DFT results

Compound & Case & Functional & Lowest Wiberg bond order from Ge to the ligand's phosphoryl O & Largest Ge–O(phosphoryl) Wiberg bond index of the ligand & Lowest Ge–OH Wiberg bond index & Maximum Ge–OH Wiberg bond index & WBI(Ge–OH₂) \\
\hline
aqueous [Ge(HPO4)(H2PO4)(OH)3(H2O)]²⁻ & octahedral, singlet, ligand bound by 2 phosphoryl O, protonated at phosphoryl O ×3; ligand, in any protonation state: phosphate & ωB97M-V/SMD//B3LYP-D4 with no outer waters & 0.48 & 0.51 & 0.57 & 0.64 & 0.35 \\